r2SCAN+rVV10 predicts that CaLu2ZrS6 (C2/m) has a magnetization M of 0.00 Bohr magnetons per atom. r2SCAN+rVV10 predicts that BiAs (R3) has a magnetization M of 0.00 Bohr magnetons per atom. r2SCAN predicts that Ti10C9Sb2 (R-3m) has a magnetization M of 0.00 Bohr magnetons per atom. r2SCAN+rVV10 predicts that Pd9Y3Sr2P7 (P-6) has a magnetization M of 0.00 Bohr magnetons per atom. r2SCAN predicts that ScBeCsSe3 (Cmcm) has a magnetization M of 0.00 Bohr magnetons per atom. r2SCAN gives Nb6Ni16Si7 (Fm-3m) a magnetization M of 0.00 Bohr magnetons per atom. r2SCAN+U predicts that Li2MnP4O12 (Pnma) has a magnetization M of 0.00 Bohr magnetons per atom. HSE06 gives Nb4Ni5O15 (P-3) a magnetization M of 0.00 Bohr magnetons per atom. r2SCAN+rVV10 predicts that GeSbAsTe5 (Pnma) has a magnetization M of 0.00 Bohr magnetons per atom. r2SCAN predicts that W3Ti3C2N4 (P6_3/mmc) has a magnetization M of 0.00 Bohr magnetons per atom. r2SCAN+U gives Mo4MnZnO8 (F-43m) a magnetization M of 0.00 Bohr magnetons per atom. HSE06 gives Ni3TeO6 (R3) (remark: the magnetic order is undecided) a magnetization M of 0.00 Bohr magnetons per atom.